Simulation summary

Q: What does HISS give for Te substituting for O in monoclinic HfO2 (O site with Hf coordination number 3 and average bond distance 2.08 Å, supercell moment 1 μB for charge +3, 0 μB for charge +2, metastable atomic arrangement for charge +3) (remark: it has rearranged away from the named sites; one charge is never the lowest (negative U); the host also self-traps holes; such values missed their lab check)?
A: The vertical emission energy if radiative (hole capture at charge +2) is 1.32 eV and the vertical photoionization energy (hole release from charge +3) is 3.46 eV.

Q: What does HISS give for Mg at a substitutional site in Si (spin state with total moment 3 μB for defect charge +1 and 2 μB for defect charge 0) (remark: the spin is unsure; such values missed their lab check)?
A: The vertical emission energy if radiative (electron capture at charge +1) is 0.89 eV, the vertical photoionization energy (electron release from charge 0) is 1.24 eV, the vertical emission energy if radiative (hole capture at charge 0) is 0.18 eV and the vertical photoionization energy (hole release from charge +1) is 0.53 eV.

Q: What does hybrid DFT (HSE06) give for a N-on-Si antisite defect in beta-N4Si3 (spin state with total moment 0 μB for defect charge +1 and 1 μB for defect charge 0) (remark: such energies were too low in their lab check)?
A: The vertical emission energy if radiative (electron capture at charge +1) is 2.04 eV, the vertical photoionization energy (electron release from charge 0) is 5.65 eV, the vertical emission energy if radiative (hole capture at charge 0) is 0.11 eV and the vertical photoionization energy (hole release from charge +1) is 3.72 eV.

Q: What does DD-r²SCAN give for a K interstitial in alpha-quartz O2Si in P3_221 (net spin moment: 1 μB for charge 0, 0 μB for charge -1, metastable defect configuration for charge 0) (remark: one charge is never the lowest (negative U); such values missed their lab check)?
A: The vertical emission energy if radiative (electron capture at charge 0) is 1.14 eV, the vertical photoionization energy (electron release from charge -1) is 5.93 eV, the vertical emission energy if radiative (hole capture at charge -1) is 4.65 eV and the vertical photoionization energy (hole release from charge 0) is 9.44 eV.